cleavage of N2H4* to 2 NH2* on Ir(111) at 1.2 EtCp nm⁻² precoverage (1.61 nm² surface supercell) was studied in rev-vdW-DF2 (remark: this method missed its lab check on clean surfaces' barriers), where its activation energy from the adsorbed reactant equals 0.34 eV and its E_a,rev (from separately adsorbed products) equals 1.41 eV.

the SiH2Cl–Cl bond-breaking step SiH2Cl2* → SiH2Cl* + Cl* on Si-terminated NbSi2(10-12) with 7.8 CH3 nm⁻² preadsorbed (1.53 nm² surface supercell) was studied in RPBE//rev-vdW-DF2 (remark: the surface itself rearranges; it may split as it lands; the layer rearranges into a higher form than its reference, and a lower one may exist; may include a further rebuilding of the surface; the reactant is unbound in this method, so this means little), where its activation energy from the adsorbed reactant equals 1.99 eV.

Within rev-vdW-DF2, the surface reaction SiH3N(CH3)2(ad) → N(CH3)2(ad) + SiH3(ad) on Si-terminated CoSi2(111) after deposition of 16.1 Si atoms/nm² (1.12 nm² surface supercell) (remark: this method missed its lab check on clean surfaces' barriers) is found to have an activation energy from the adsorbed reactant of 0.39 eV and a saddle-point energy with respect to the gaseous reactant of -0.38 eV.

Within RPBE//rev-vdW-DF2, decomposition of adsorbed CHCC to adsorbed CHC and adsorbed atomic carbon on Al-terminated NiAl(100) (remark: a much lower path may exist) is found to have an activation energy from the adsorbed reactant of 2.14 eV.